Computed values

| compound | symmetry | method | remark | energy of mixing from GeSi2N4 and ZrSi2N4 in the P21/m structure [meV/atom] |
|---|---|---|---|---|
| ZrGeSi₄N₈ | Pm, no. 6 | PET-OMat-S (machine-learned potential) | doubtful: the cell and its end members may not have kept one structure | 40.94 |